Calculated properties

| compound | space group | system | theory | remark | result |
|---|---|---|---|---|---|
| gallium arsenide GaAs | - | beryllium-on-gallium substitution adjacent to a vacant arsenic site, net spin 1 μB at charge +1 and 0 μB at charge 0, in a metastable form at charge +1 and 0 | DFT-HSE06 | one charge is never the lowest (negative U) | mass-weighted displacement ΔQ between the charge states (+1/0) 9.49 amu^½ Å; largest displacement of an atom between the charge states (+1/0) 0.85 Å |
| aqueous-phase hydrolysis of the Ti-O linkage by water in the TiF₃-OTi(OH)₃ cluster representing TiO₂ | - | 3 further explicit waters, in pure water, hydrolysis | ωB97M-V/SMD//B3LYP-D4 | this method missed its lab check; includes the metal's uptake of water; the metal may hold too few waters; forms with a further bridge, which can be much lower, were left out | electronic energy of the reactant complex relative to the separated reactants -115.4 kJ/mol; electronic energy of the transition state relative to the separated reactants (Ti-O breaks) -64.9 kJ/mol; electronic energy of the product complex relative to the separated reactants -75.4 kJ/mol |
| amorphous oxide of Ga and Zn in the atomic ratio 1:5 | - | O atom (bonded to 1 Ga and 3 Zn; 3.49 Å from the defect) at an O vacancy (charge 0; the missing O was bonded to 1 Ga and 2 Zn; nearest metals Zn at 1.6 Å, Zn at 1.6 Å, Ga at 2.4 Å, Zn at 2.7 Å and Zn at 2.8 Å) | DFT-r2SCAN | not checked against measurements; a learned potential made the glass; with the core hole its sign may differ | initial-state O 1s binding-energy shift (relative to its element's mean in the defect-free film) 0.37 eV; initial-state O 1s binding-energy shift (relative to the same atom without the defect) -0.20 eV |
| the second intermediate in the aqueous cleavage of the Si-Sb bond of Si(OH)3-SbH2 (a cluster model of antimony-doped silicon) by F⁻ | - | 3 further explicit waters, etchant at 1 mol/L, associative path; at this point: with the bond broken and a new group on the center | B3LYP-D4/C-PCM | - | Si-Sb distance (bond to the leaving group) 4.358 Å; Si-F distance (new bond) 1.620 Å; angle between the new bond and the bond to the leaving group 168 degrees |
| Pt(111)-(2×2)-O (θ = 1/4, fcc sites) | - | surface Pt atom (bonded to H and 9 Pt; 1.1 Å below the adsorbate-free surface's top heavy atom) beside reacted pyridine (split into C5H4N (on O and Pt) and H (on Pt)), coverage 0.94 per nm² | PBEsol ΔSCF on r2SCAN+rVV10 geometries | its lab check passed, but had no case like this; other products may be lower | core-level Pt 4f7/2 binding energy (from the Fermi level, calibrated to one measured line) 71.54 eV; core-level Pt 4f7/2 binding-energy shift (relative to the substrate's own line) 0.48 eV |
| hydroxylated α-Al2O3(0001), with 15.3 bridging OH per nm² | - | band of the O-H stretch of weakly hydrogen-bonded OH bonded to two Al (the higher in wavenumber of 2 such; one mode per cell) at the reacting site before the step O-SiMe3* + AlMe3 → O-AlMe2* + SiMe4 (earlier: SiMe3(NMe2) binds at O-H and loses NMe2 as HNMe2), 1.4 nm² cell | rev-vdW-DF2 | - | mean length of the stretching bonds 0.966 Å |
| the aqueous cleavage of the Si-Si bond of Si(OH)3-Si(SiH3)(GeH3)2 (a cluster model of SiGe) by HF2⁻ | - | 3 further explicit waters, etchant at 1 mol/L, associative path | ωB97M-V/SMD//B3LYP-D4 | this method missed its lab check | electronic energy of the product complex relative to the separated reactants -169.4 kJ/mol |
| monoclinic HfO₂ | P2₁/c | tungsten-on-hafnium substitution adjacent to a zirconium-on-hafnium substitution, charge 0, spin 1, about C1 symmetry, nucleus: Hf with 7 O at 2.04 to 2.25 Å, 3.42 Å from the atom with the most spin | DFT-HSE06 | - | net spin on the atom (in its Voronoi cell) 0.006 electrons; net d spin on the atom (in its PAW sphere) 0.005 electrons |
| gas-phase abstraction Ti(CH3CH(CH3)O)4 + OH → Ti(CH3CH(CH2)O)(CH3CH(CH3)O)3 + H2O | - | - | ωB97X-D3(BJ) | - | C-H distance (reacting bond in the first reactant) 1.10 Å; C-H Mayer bond order (reacting bond in the first reactant) 0.96; Hirshfeld charge on the Ti in the first reactant 0.60 e; Hirshfeld charge on the C at the reaction site in the first reactant -0.12 e |
| IrSi | Pnma | interstitial Ar, most stable site, Ar next to 4 Ir and 5 Si, host Si/Ir displaced off the lattice sites | DFT-r2SCAN | rough, from a coarse k-mesh | relaxation volume 30.3 Å³ |
| otherwise Cl-terminated Si(001)-2×1 | - | band of the symmetric Si-Cl stretch of Cl bonded to Si (mixed with the Si-Si stretch of SiH bonded to two Cl and Si; one mode per cell) at the reacting site after the step SiHCl3(g) → SiHCl2* + Cl* (at the two atoms of one dimer (bare Si and bare Si)), 2.4 nm² cell | rev-vdW-DF2 | the product may have lower forms | harmonic wavenumber 527 cm-1 |
| (110) face of bare tantalum | - | ordered monolayer of the alcohol C12H26O (R-OH → RO* + ½ H2, R = dodecyl), 4.35 molecules per nm², 1 per cell | optB88-vdW on rev-vdW-DF2 geometries | this kind of calculation missed its lab check; such changes were mostly too negative; noisy by about 0.05 eV | change in work function on coating -2.28 eV |
| indium gallium zinc oxide InGaZnO₄ | P2/m | magnesium-on-zinc substitution adjacent to a fluorine interstitial, with its cations ordered, net spin 1 μB at charge 0 and 0 μB at charge -1 | DFT-r2SCAN | the same atoms are lower as another defect; such energies were too low in their lab check | vertical emission energy if radiative (electron capture at charge 0) 1.21 eV; vertical photoionization energy (hole release from charge 0) 0.59 eV |
| vanadium silicide VSi₂ | P6₂22 | carbon diffusing interstitially | RPBE on rescaled r2SCAN geometries | not checked against measurements; reaching this path from the most stable site may cost more | migration barrier for diffusion in three dimensions (without zero-point energy) 1.15 eV; migration barrier for diffusion in three dimensions (with zero-point energy from r2SCAN) 1.13 eV |
| amorphous In-Zn oxide (In:Zn = 2:1) | - | O atom (bonded to 2 In and 2 Zn at 2.01 to 2.28 Å), defect-free, quenched sample 6 | DFT-r2SCAN | such values missed their lab check; a learned potential made the glass | quadrupole coupling C_Q of ¹⁷O 1.86 MHz; field-gradient asymmetry η 0.50 |
| La- and V-codoped o-ZrO₂ (Pca2₁), La at 9.38% and V at 9.38% of the cation sublattice | - | stress-free, one quasi-random Zr26La3V3O64 cell | DFT-PBEsol | the polar phase is strongly distorted | mean static permittivity (at fixed strain) 34.5; static permittivity along the long axis a (at fixed strain) 26.3; static permittivity along b (at fixed strain) 36.1; static permittivity along the polar axis c (at fixed strain) 40.9 |